First-principles data

amorphous form of InGaZnO4, Ga atom (bonded to 4 O; 3.73 Å from the defect) at an O vacancy holding one H (charge -1; as H on metal; the missing O was bonded to 3 In and 1 Ga; nearest metals Ga at 2.0 Å, Ga at 2.2 Å, In at 2.3 Å, In at 2.3 Å and In at 2.9 Å) / DFT (r2SCAN) (remark: not checked against measurements; a learned potential made the glass; metals trap two of the electrons, and in HSE06 such forms are almost never as stable as charge +1; includes a lasting rearrangement of the glass; without the cell's charged background, about 0.2 eV higher per unit of positive charge; with the core hole its sign may differ) / initial-state Ga 1s binding-energy shift (relative to its element's mean in the defect-free film): 0.26 eV / initial-state Ga 1s binding-energy shift (relative to the same atom without the defect): -0.07 eV
Rh(111) with a terrace F coverage of 1.0 nm⁻², etch step *Rh + *F → RhF(g) (the Rh is an adatom, and takes F from the terrace), in-plane supercell area: 0.99 nm2 / r2SCAN+rVV10 (remark: its electronic state is in doubt; r2SCAN+rVV10's magnetism here may be an artefact; the open-shell product is less sure) / zero-point correction to the reaction energy (to the separated products): -0.03 eV
the gas-phase dissociative electron attachment e⁻ + WOCl → WCl⁻ + O / r2SCAN-D4//ωB97X-D3(BJ) (remark: not checked against measurements) / thermochemical threshold energy at 0 K: 6.37 eV
Ba3Ge2N2 (P2_1/m, monoclinic), relaxed using the r2SCAN functional, b the shortest axis and c the longest / LAK + Boltzmann transport with a constant relaxation time (remark: the same calculation in r2SCAN missed its lab check on Hall coefficients for a constant mean free path; without dispersion, so weakly bound layers or chains may lie too far apart; a component's sign depends on the scattering that is assumed; so anisotropic that a polycrystal's value can lie far from the mean; numerically unsure, as it hardly conducts in one direction) / ordinary weak-field Hall coefficient at 295 K (negative if electron-like) (averaged over directions): -11.2 ×10⁻¹⁰ m³/C